Calculated properties

We ran PET-OMat-S (machine-learned potential) on PtTi$_2$ in I4/mmm, tetragonal and found that its elastic constant C$_{44}$ is 82.22 GPa, its Poisson's ratio (Voigt–Reuss–Hill average) is 0.326, its polycrystalline longitudinal elastic wave velocity v$_l$ is 4.801 km s⁻¹, its polycrystalline transverse sound velocity is 2.440 km s⁻¹ and its Debye temperature from elastic constants is 322.8 K.
We ran r²SCAN on TaV$_3$N in Pm-3m, cubic and found that its D$_{calc}$ is 9.157 g/cm3, its average nearest-neighbor distance ⟨d$_{NN}$⟩ is 2.155 Å, its cell parameter a is 3.980 Å and its mean bond length between the V site and its 2 nearest neighbours is 1.990 Å.
We ran PBEsol on Al$_2$Se$_2$Te in I4$_1$md, tetragonal (-3% strain applied along the [100] axis) and found that its wavenumber of the lowest-lying optical phonon at the Brillouin zone centre (negative if imaginary) is 45.72 cm-1, its mean electronic dielectric constant ε$_∞$ is 6.410 and its polarization-averaged long-wavelength refractive index is 2.532.
We ran SevenNet-0 (machine-learned potential) on Bi$_2$Mn$_2$Ca in I4/mmm, tetragonal (under 0.5 GPa) and found that its atomic volume is 23.6 Å³ per atom.